First-principles data

Li13P4N10Br3 in Fm-3m, cubic | r2SCAN meta-GGA | electron density-of-states effective mass 0.73 m_0 | electron effective density of states (Nc) at 300 K 1.6e+19 per cm³ | gap to the next-higher conduction band 1.12 eV | m_h 3.5 m_0 | density-of-states mass m_d* for holes 5.1 m_0 | effective density of states in the valence band at 300 K 2.9e+20 per cm³
Zr5Ga2Se2 in Cmce, orthorhombic | r2SCAN meta-GGA | worst-axis resistivity scaling figure of merit ρ_0 × λ 45.5 ×10⁻¹⁶ Ω m²
Cs3CaGe2Br9 in P-3m1, trigonal | r2SCAN+rVV10 | magnitude of the Ge quadrupole coupling constant 0.687 MHz | highest nuclear quadrupole resonance frequency of germanium 0.115 MHz
GdYRu2Si4 in Pm, monoclinic, Mössbauer hyperfine parameters of 155Gd | r2SCAN meta-GGA | Gd Mössbauer isomer shift with respect to a source in SmPd3 0.58 mm/s | Gd quadrupole coupling constant 1.18 mm/s | principal component of the electric field gradient at the gadolinium site 2.68 ×10²¹ V/m² | η_Q(Gd) 0.16
Ag4Br5Cl2 in P-1, triclinic | r2SCAN+rVV10 | volume per atom 27.0 A^3/atom
K4Sn3Se8 in Ccce, orthorhombic | r2SCAN+rVV10 | valence-band separation E_v1 − E_v2 0.00 eV
GdFeTeO6 in P-31c, trigonal | HSE06 hybrid DFT | largest magnitude of the magnetisation integrated over one Gd-centred atomic sphere 6.89 μB | largest magnitude of the magnetisation integrated over one Fe-centred atomic sphere 4.06 μB
LiGaSi2O6 clinopyroxene in C2/c, monoclinic | HSE06 hybrid DFT | calculated band gap 6.52 eV
InAlF6 in C2/m, monoclinic | r2SCAN+rVV10 | K_0 61 GPa
CaRuRhC2 in I-4m2, tetragonal | r2SCAN meta-GGA | shear modulus 43.7 GPa | elastic modulus 117 GPa | Poisson's ratio 0.34 | ρ_calc 6.34 g/cm³ | bulk modulus B 112 GPa | universal anisotropy factor A_U 19
LaPdGe in I41md | r2SCAN meta-GGA | Bader partial charge averaged over La sites 1.61 e | Bader partial charge averaged over Pd sites -0.95 e | Bader partial charge averaged over Ge sites -0.65 e
Rb2UCl4F2 in C2/m, monoclinic | r2SCAN+U | magnetic moment 0.22 μB/atom
La2MgNi3Ge4 in P-4m2, tetragonal | r2SCAN meta-GGA | small-sphere absorption in water over the 400–700 nm range 16 μm²/μm³ | small-sphere absorption in water over the 700–1350 nm range 8.1 μm²/μm³
NiPtZn3 in C2/c, monoclinic | r2SCAN meta-GGA | principal component of the electric field gradient at the nickel site 2.36 ×10²¹ V/m² | η_Q(Ni) 0.01 | magnitude of the Ni quadrupole coupling constant 9.24 MHz | highest nuclear quadrupole resonance frequency of nickel 4.62 MHz
Na2BiUO6 in P2_1/c, monoclinic | HSE06 hybrid DFT | calculated band gap including spin-orbit coupling 0.00 eV
Cu2PdSe3 in C2/m, monoclinic | r2SCAN meta-GGA | minimum Cu–Se interatomic distance 2.38 Å | minimum Pd–Se interatomic distance 2.54 Å